DFT results

Task: estimate the PBEsol result for PtIr7Ge7Si (Cm) (on the lattice of PtNi7Ge7Si).
Answer: electronic density of states near the Fermi level (within about 0.4 eV) 0.366 states/eV per atom

Q: What does r2SCAN give for Pb3HfNb2O9 (Cmmm) (-2.4% biaxial strain in the (001) plane)?
A: The electronic density of states near the Fermi level (within about 0.4 eV) is 0.296 states/eV per atom and the mean biaxial stress (tension positive) is -10.64 GPa.

Task: estimate the MS2 result for CaMg (R-3m) (R-3m order).
Answer: electronic density of states near the Fermi level (within about 0.4 eV) 0.894 states/eV per atom

Q: What does PW91 give for Hf1 Mo1 Si1 (Pnma, no. 62)?
A: The electronic density of states near the Fermi level (within about 0.4 eV) is 0.437 states/eV per atom.

Task: estimate the r2SCAN result for F6 Li1 Mn1 V1 (P42nm, no. 102) (-1.5% equibiaxial strain in (110)).
Answer: electronic density of states near the Fermi level (within about 0.4 eV) 0.376 states/eV per atom, electron spin polarization in an energy window around E_F 100 %, maximum atom-resolved spin moment 4.567 μB, ΔE vs. the undeformed cell 3.500 meV per atom and mean biaxial stress (tension positive) -2.944 GPa

Q: What does PBEsol give for Hf4Ti2C3N3 (Pm) (+2.25% shear strain between [001] and [010])?
A: The electronic density of states near the Fermi level (within about 0.4 eV) is 0.270 states/eV per atom, the ΔE vs. the undeformed cell is 3.565 meV per atom and the tangential stress is 4.556 GPa.

Q: What does r2SCAN+D3(BJ) give for ordered TaWSe3.5Te0.5 (P1, no. 1) (+2.4% strain along the [001] axis, no transverse cell relaxation) (remark: doubtful)?
A: The electronic density of states near the Fermi level (within about 0.4 eV) is 0.451 states/eV per atom.

Task: estimate the PBE result for FeBi (Cmcm) (remark: not the ground state).
Answer: electronic density of states near the Fermi level (within about 0.4 eV) 1.140 states/eV per atom and maximum atom-resolved spin moment 2.091 μB